First-principles data

When intermetallic ZnIn2 (Fm-3m) is calculated with DFT (LDA) (remark: doubtful), the mean Fermi velocity ⟨v_F⟩ is 13.59 10⁵ m/s.
When Ga2PAs (P4/mmm) (on the lattice of In2PAs) is calculated with hybrid DFT (HSE06), the mean Fermi velocity ⟨v_F⟩ is 7.841 10⁵ m/s.
When AlAs (Cmcm) is calculated with WC (remark: doubtful), the mean Fermi velocity ⟨v_F⟩ is 5.799 10⁵ m/s.
When intermetallic Ni3Ga (I4/mmm) (+1.5% [110] uniaxial strain, lateral dimensions fixed) is calculated with AM05, the mean Fermi velocity ⟨v_F⟩ is 1.808 10⁵ m/s.
We ran DFT (r2SCAN) on GaAlNBi (P3m1) (remark: doubtful) and found that its mean Fermi velocity ⟨v_F⟩ is 8.811 10⁵ m/s.
We ran DFT (r2SCAN) on intermetallic YbPt (Pm-3m) (under biaxial strain of -1.2% in the (111) plane) (remark: doubtful) and found that its mean Fermi velocity ⟨v_F⟩ is 0.376 10⁵ m/s.
We ran hybrid DFT (HSE06) on Ba2IrAu (R3m) (+2.4% biaxial strain in the (0001) plane) and found that its mean Fermi velocity ⟨v_F⟩ is 2.388 10⁵ m/s.
We ran OFR2 on intermetallic V2CrFe (Fm-3m) (remark: doubtful) and found that its mean Fermi velocity ⟨v_F⟩ is 3.009 10⁵ m/s.
When intermetallic TaMoW2 (Fm-3m) is calculated with vdW-DF2 (remark: doubtful), the mean Fermi velocity ⟨v_F⟩ is 7.454 10⁵ m/s.
We ran optB86b-vdW on intermetallic CrNi3 (Pmmm) and found that its mean Fermi velocity ⟨v_F⟩ is 2.421 10⁵ m/s, its spin polarization near E_F is 4.85 % and its maximum site-projected spin moment is 0.230 Bohr magnetons.
When intermetallic TiNi2Pt (P4/mmm) (+3% (001) biaxial strain, out-of-plane dimension fixed) is calculated with DFT (r2SCAN), the mean Fermi velocity ⟨v_F⟩ is 1.957 10⁵ m/s, the total energy per atom referenced to zero strain is 33.05 meV/atom and the ⟨σ_∥⟩ (tension positive) is 13.28 GPa.
We ran DFT (LDA) on NiAs-type ScTe (P63/mmc) (remark: doubtful) and found that its mean Fermi velocity ⟨v_F⟩ is 2.774 10⁵ m/s.
We ran DFT-PBEsol on CeGa (Cmcm) (+2% biaxial strain in the (001) plane, other dimensions held) and found that its mean Fermi velocity ⟨v_F⟩ is 0.609 10⁵ m/s, its spin polarization near E_F is 76.47 %, its maximum site-projected spin moment is 0.629 Bohr magnetons, its total energy per atom referenced to zero strain is 8.320 meV/atom and its ⟨σ_∥⟩ (tension positive) is 2.584 GPa.
We ran DFT-PBEsol on intermetallic CrHf2Pd (Fm-3m) (remark: doubtful) and found that its mean Fermi velocity ⟨v_F⟩ is 2.383 10⁵ m/s.
We ran DFT-PBEsol on L12 VPd3 (under biaxial strain of -0.5% in the (001) plane) (remark: doubtful) and found that its mean Fermi velocity ⟨v_F⟩ is 2.118 10⁵ m/s.
We ran rMS-RPBEl on intermetallic NbAu2 (P6/mmm) (under biaxial strain of +2% in the (0001) plane) (remark: doubtful) and found that its mean Fermi velocity ⟨v_F⟩ is 5.757 10⁵ m/s.
When Au2AgSb (P4/mmm) is calculated with SCAN (remark: doubtful), the mean Fermi velocity ⟨v_F⟩ is 7.138 10⁵ m/s.
We ran LAK on hcp Ta (remark: doubtful) and found that its mean Fermi velocity ⟨v_F⟩ is 4.609 10⁵ m/s.
We ran DFT (LDA) on Po (P3221) (remark: doubtful: it relaxed to a cell whose proportions differ from the given one's by over 8%) and found that its mean Fermi velocity ⟨v_F⟩ is 9.833 10⁵ m/s.
When B2 TiCu is calculated with DFT-PBEsol, the mean Fermi velocity ⟨v_F⟩ is 2.804 10⁵ m/s, the spin polarization near E_F is 1.10 % and the maximum site-projected spin moment is 0.557 Bohr magnetons.
When intermetallic Au2InSn (P4/mmm) (fixed Au2AgSn cell) is calculated with HSE12s (remark: doubtful), the mean Fermi velocity ⟨v_F⟩ is 10.29 10⁵ m/s.
We ran r²SCAN-L on Nb3Al (P4/mmm) (+4.5% shear strain between [110] and [001]) (remark: doubtful) and found that its mean Fermi velocity ⟨v_F⟩ is 3.327 10⁵ m/s.
When YGa3 (Pm-3m) (-3% biaxial strain in the (001) plane, other dimensions held) is calculated with DFT-PBEsol (remark: doubtful), the mean Fermi velocity ⟨v_F⟩ is 7.203 10⁵ m/s.
We ran DFT-PBEsol on PtGe (P63/mmc) (on the lattice of ZrGe) (remark: doubtful) and found that its mean Fermi velocity ⟨v_F⟩ is 6.621 10⁵ m/s.
When intermetallic MgGa2 (I4/mmm) is calculated with WC (remark: doubtful), the mean Fermi velocity ⟨v_F⟩ is 11.00 10⁵ m/s.
We ran hybrid DFT (HSE06) on the bismuth phosphide BiP (C2/m) (under 0.5 GPa) (remark: doubtful) and found that its mean Fermi velocity ⟨v_F⟩ is 14.28 10⁵ m/s.
When the lanthanum phosphide LaP (Pm-3m) is calculated with PBEsol+D3 (remark: doubtful), the mean Fermi velocity ⟨v_F⟩ is 3.680 10⁵ m/s.
We ran DFT-PBEsol on the niobium zirconium nitride NbZrN2 (P-6m2) (remark: doubtful) and found that its mean Fermi velocity ⟨v_F⟩ is 4.323 10⁵ m/s.
When intermetallic Pd2CuIn (P4/mmm) (+2% (110) biaxial strain, out-of-plane dimension fixed) is calculated with DFT (r2SCAN) (remark: doubtful), the mean Fermi velocity ⟨v_F⟩ is 5.920 10⁵ m/s and the total energy per atom referenced to zero strain is 12.29 meV/atom.
When the cesium dysprosium oxide CsDyO2 (R-3m) (fixed RbDyO2 cell) is calculated with OFR2, the mean Fermi velocity ⟨v_F⟩ is 0.567 10⁵ m/s, the spin polarization near E_F is -100 % and the maximum site-projected spin moment is 4.761 Bohr magnetons.
When the molybdenum phosphide MoP2 (P6/mmm) is calculated with DFT (r2SCAN) (remark: doubtful), the mean Fermi velocity ⟨v_F⟩ is 5.783 10⁵ m/s.
When In2AsP (P4/mmm) (+1.5% shear, axes [001] and [110]) is calculated with DFT-PBEsol (remark: doubtful), the mean Fermi velocity ⟨v_F⟩ is 6.798 10⁵ m/s.